At the r²SCAN+D3(BJ) level, C3H7NO2Te in P2_12_12_1, #19 (remark: doubtful) shows a hole effective mass mh* harmonically averaged over directions of 5.653 m_0.
According to r2SCAN, Pb3SnHgSe5 in R3m, #160 has a hole effective mass mh* harmonically averaged over directions of 0.367 m_0.
At the r2SCAN level, ordered Ga0.4Al0.6As0.2Sb0.8 in Cm, #8 shows a hole effective mass mh* harmonically averaged over directions of 0.152 m_0.
According to r2SCAN, Mg4SiGe3N8 in P-4 (remark: doubtful) has a hole effective mass mh* harmonically averaged over directions of 0.650 m_0.
At the PBEsol level, Ag3LaGa2O6 in C2/m, #12 (uniaxial [100] strain of +2%, laterally clamped) (remark: doubtful) shows a hole effective mass mh* harmonically averaged over directions of 1.457 m_0.
At the r2SCAN level, Ga2GeO5 in C2/c, #15 (remark: doubtful) shows a hole effective mass mh* harmonically averaged over directions of 2.202 m_0.
At the r2SCAN level, MgZn5Se2Te4 in P3m1 (+2.4% biaxial strain in the (0001) plane, other dimensions held) shows a hole effective mass mh* harmonically averaged over directions of 0.332 m_0, a strain energy of 10.62 meV atom⁻¹ and a ⟨σ∥⟩ (tension positive) of 2.562 GPa.
At the r2SCAN level, Na3Ba3P2Bi in P-62m (at 3 GPa) shows a hole effective mass mh* harmonically averaged over directions of 0.371 m_0.
According to rVV10, C14H16N2O6 in P-1, #2 (at 4 GPa) (remark: doubtful) has a hole effective mass mh* harmonically averaged over directions of 2.473 m_0.
According to OFR2, LiH3NI in P2_1, #4 (remark: doubtful) has a hole effective mass mh* harmonically averaged over directions of 1.168 m_0.
According to PBEsol, ordered Mg0.4Cd0.6S0.8Te0.2 in R3m, #160 (remark: doubtful: the gap is so narrow that the bands may be inverted) has a hole effective mass mh* harmonically averaged over directions of 0.394 m_0.
At the MS0 level, YbAsO4 in I4_1/amd, #141 (uniaxial [001] strain of +3%, laterally clamped) (remark: doubtful) shows a hole effective mass mh* harmonically averaged over directions of 2.775 m_0.
According to PBEsol, Cs4F3Br in Pmmm, #47 (remark: doubtful) has a hole effective mass mh* harmonically averaged over directions of 0.968 m_0.
At the rVV10 level, urea (CH4N2O) shows a hole effective mass mh* harmonically averaged over directions of 4.758 m_0.
At the SCAN level, ordered LaTa0.5Nb0.5O4 in C2, #5 (remark: doubtful) shows a hole effective mass mh* harmonically averaged over directions of 1.933 m_0.
According to PBEsol, Ca4Mg2As2BiSb in Cm, #8 (+0.5% uniaxial strain parallel to [001]) has a hole effective mass mh* harmonically averaged over directions of 0.417 m_0, a strain energy of 0.088 meV atom⁻¹ and an axial stress under uniaxial loading (tensile positive) of 0.232 GPa.